[HSE06] H interstitial near the interfaces of a HfO2/SiO2/Si(110) gate stack, 2.7 Å into the amorphous SiO2 from interface 4, the lower (110) face of Si against SiO2, bonded to 1 O at charge +1, bonded to 1 H at charge -1, Fermi level at the VBM of Si, against H2 molecules (remark: one site in one model; its depth differs with its charge; not checked against measurements): defect formation energy in charge state +1 = 0.29 eV
[RPBE//rev-vdW-DF2] surface-bound SiHCH3 on silicon-terminated NbSi2(10-12) (remark: the same calculation in rev-vdW-DF2 missed its lab check): formation energy w.r.t. CH4(g) + SiH4(g) + H2(g) = -0.09 eV
[optB88-vdW//rev-vdW-DF2] CHNH2 adsorbed on Co/Si-terminated CoSi(100) (remark: the same calculation in rev-vdW-DF2 missed its lab check): formation energy w.r.t. CH4(g) + NH3(g) + H2(g) = 0.75 eV
[HSE06] chlorine-on-oxygen substitutional defect in amorphous indium-gallium-zinc oxide (In:Ga:Zn molar ratio of 1:4:1), at an O site originally bonded to Ga at 1.82 Å, Zn at 1.96 Å, In at 2.08 Å, Fermi level at the conduction band minimum, against ½Cl2 and ½O2 (remark: a learned potential made the glass; not checked against measurements; one site in one model; includes a lasting rearrangement of the glass): formation energy in charge state -1 = 3.08 eV
[HSE06] near-interface oxygen vacancy in a-Al2O3/a-InGaZn4O7, 6.4 Å into the amorphous InGaZn4O7 from interface 1, at a site bonded to 1 Ga + 1 In + 2 Zn, Fermi level at the VBM of amorphous InGaZn4O7, against O2 molecules (remark: one site in one model; not checked against measurements): defect formation energy in charge state +1 = 1.27 eV, defect formation energy in charge state 0 = 3.07 eV
[rev-vdW-DF2] NiF(ads) on NiSi(111) with Ni/Si termination (remark: this method missed its lab check; a bond is so stretched that an adsorbate may be little more than its pieces; some starts fell apart, so it may be short-lived): formation energy, ΔE_form, using solid Ni, HF gas and H2 gas as references = -1.26 eV
[optB88-vdW//rev-vdW-DF2] surface-bound CHNH on silicon-terminated NiSi2(111) (remark: the same calculation in rev-vdW-DF2 missed its lab check): formation energy w.r.t. CH4(g) + NH3(g) + H2(g) = 1.66 eV
[RPBE//rev-vdW-DF2] Ru(Me-amd) adsorbed on Ru(10-11), Me-amd: N,N'-dimethylacetamidinate (remark: the same calculation in rev-vdW-DF2 missed its lab check): formation energy w.r.t. Ru(s) + CH4(g) + NH3(g) + H2(g) = 5.70 eV